magnesium cadmium mercury telluride Mg₃Cd₂HgTe₆ (#8), uniaxial strain ∥ [100]: +3%, transverse dimensions constant | DFT (PBEsol) | reciprocal of the direction-averaged inverse hole effective mass: 0.261 m₀ | strain energy: 5.164 meV atom⁻¹ | longitudinal stress in uniaxial tension (+) or compression (−): 1.672 GPa
Ti-Ta-Nb-Co compound TiTaNbCo (#216) | MACE-MPA-0 (machine-learned potential) (remark: without LO-TO splitting) | top zone-centre optical mode: 203 cm-1
lead mercury sulfide Pb₅HgS₆ (#12), +0.8% (001) biaxial strain | hybrid DFT (HSE06) | average volume per atom: 25.9 Å^3/atom
Sn₃GeO₈ (#47), +1% (010) biaxial strain | DFT (LDA) | calculated min. direct gap: 0.382 eV
barium gold zinc silicide BaAuZn₂Si (#107) | r2SCAN+rVV10 (remark: doubtful: it includes the strain energy of another functional's geometry) | E_form: -0.46 eV atom⁻¹
Ni3AgSn2Sb (Cm), -1.5% biaxial strain in the (100) plane | MACE-MPA-0 (machine-learned potential) | strain energy: 3.239 meV atom⁻¹ | ⟨σ_∥⟩ (tension positive): -1.942 GPa
Zn₅Te₂SSe₂ (#1), ordered P1 structure with 50% unlike-atom pairs | hybrid DFT (HSE06) | E_form: -0.77 eV atom⁻¹
Ba₂CdPBi (#36) | DFT (r2SCAN) (remark: doubtful: this method may have relaxed the cell to another structure than the given one) | average volume per atom: 35.7 Å^3/atom
Cu4Ag (I4/m) | SOGGA | average DOS within approximately ±0.2 eV of the Fermi level: 0.303 states/eV per atom
Gd-In compound GdIn₂ (#191) | r2SCAN+SOC | total magnetic moment per atom: 2.41 μB/atom
Ta-Mo compound Ta₄Mo₃ (#139) | DFT (r2SCAN) | unit-cell parameter a: 3.230 Å | c-axis length: 22.66 Å | ρ: 14.21 g cm⁻³ | average nearest-neighbor distance ⟨d_NN⟩: 2.774 Å
Y-Zn-In compound Y₃Zn₂In₃ (#189) | HISS (remark: doubtful: it relaxed to a cell whose proportions differ from the given one's by over 8%) | average DOS within approximately ±0.2 eV of the Fermi level: 0.458 states/eV per atom
SrCaSnGeSe4 (P-1) | DFT (PBEsol) (remark: doubtful: it relaxed to a cell whose proportions differ from the given one's by over 8%) | average volume per atom: 26.4 Å^3/atom
rubidium yttrium thallium selenide RbY₂TlSe₄ (#187) | MACE-MPA-0 (machine-learned potential) | c44: 18.02 GPa | Poisson's ratio (Voigt–Reuss–Hill average): 0.255 | aggregate compressional wave velocity V_P: 3.425 km/s | transverse acoustic velocity v_T in polycrystalline form: 1.964 km/s | θ_D from the mean sound velocity: 207.2 K
NaCuS (P63/mmc) | DFT (r2SCAN) | calculated energy gap: 0.80 eV
TaCl₃Br (#12) | HSE06+D3(BJ) (remark: without LO-TO splitting) | top zone-centre optical mode: 376 cm-1
Cr3Co7 (C2/m), on the lattice of Cr3Ir7 | DFT (r2SCAN) | average DOS within approximately ±0.2 eV of the Fermi level: 0.874 states/eV per atom | spin polarization near E_F: 39.75 % | max. atomic spin moment m_s: 3.106 μB
carbon ditelluride (CTe₂) (#64), pressure: 1.5 GPa | r2SCAN+D3(BJ) | average volume per atom: 29.6 Å^3/atom
tantalum niobium vanadium carbide Ta₂NbVC₃ (#8) | mTASK | average DOS within approximately ±0.2 eV of the Fermi level: 0.398 states/eV per atom
Cd3Zn3Se5Te (P3m1) | DFT (r2SCAN) | energy at which optical absorption first reaches 10 per micrometre: 2.990 eV | power reflection coefficient at 589 nm: 22.38 % | RI at 589 nm: 2.776 | optical constant k at λ = 589 nm: 0.218 | RI at 193 nm: 2.207 | optical constant k at λ = 193 nm: 1.773
zirconium gallium boride Zr₂GaB (#166), under biaxial strain of +1% in the (112̄0) plane, other dimensions fixed | DFT (PBEsol) | average DOS within approximately ±0.2 eV of the Fermi level: 0.498 states/eV per atom | average electron speed at the Fermi level: 4.349 10⁵ m/s | strain energy: 2.843 meV atom⁻¹ | ⟨σ_∥⟩ (tension positive): 2.592 GPa
Ba-Mg-Ag compound BaMgAg (#129) | hybrid DFT (HSE06) | calculated energy gap: 0.00 eV
Sm2Ir3PdSi4 (P-4m2) | HSEsol | total magnetic moment per atom: 1.05 μB/atom
KAg3ZrSe2S2 (Cmm2) | r2SCAN0 | calculated energy gap: 3.05 eV